With r2SCAN, we obtain for L10 VPt a number of electrons in occupied 3d states per V atom of 3.9, a barycentre of the filled part of the V 3d band referenced to the Fermi energy of -1.89 eV, a number of electrons in occupied 5d states per Pt atom of 8.8 and a barycentre of the filled part of the Pt 5d band referenced to the Fermi energy of -4.38 eV. Calculations on LaMnRu (space group Imma) with r2SCAN yield a number of electrons in occupied 5d states per La atom of 2.5, a barycentre of the filled part of the La 5d band referenced to the Fermi energy of -2.27 eV, a number of electrons in occupied 4f states per La atom of 0.2, a barycentre of the filled part of the La 4f band referenced to the Fermi energy of -1.60 eV, a number of electrons in occupied 3d states per Mn atom of 5.4 and a barycentre of the filled part of the Mn 3d band referenced to the Fermi energy of -3.21 eV.